Simulation summary

Ta substituting for Al at the Σ3 (112)[1-10] symmetric tilt grain boundary in IrAl with the CsCl structure, substitutional at the most open Al site, one solute per 0.88 nm²
functional: r2SCAN
remark: not checked against measurements
ΔE_seg from a substitutional site in bulk IrAl (negative = attractive): -0.94 eV

SiHCl3(a) → SiCl3(a) + H(a) on the Cu(111) facet
functional: optB88-vdW//rev-vdW-DF2
remark: not checked against measurements
Δ_rE for separately adsorbed species: -0.42 eV

reaction AlH3(N(CH3)3)* → AlH3* + N(CH3)3* on Al/Rh-terminated RhAl(110) precovered with 15.8 Al per nm², 1.01 nm² of surface per periodic cell
functional: harmonic transition-state theory on r2SCAN+rVV10//rev-vdW-DF2
remark: the same calculation in rev-vdW-DF2 missed its lab check on clean surfaces' barriers; the barrier may be too high, as the path starts above the reactants' lowest state; the surface itself rearranges; may be too fast, as any rise to the separated fragments isn't counted
log10 of the reactive sticking probability at 300 °C: -1.0

bare wurtzite ZnO(10-10), Zr atom (in C9H17N2Zr; bonded to 2 N and 5 C, and to 2 O of the surface) of the adsorbed product of the step ZrCp(NMe2)3 → Zr(C5H5)(NMe2)2* + NMe2*, coverage 0.75 per nm²
functional: r2SCAN ΔSCF on r2SCAN+rVV10 geometries
remark: its lab check passed, but had no case like this; its calibration, in a metal, may not carry over; the product may have lower forms; less sure for a transition metal in a compound
BE(Zr 3d5/2) relative to E_vac of the surface prior to adsorption (single-line experimental calibration): 186.99 eV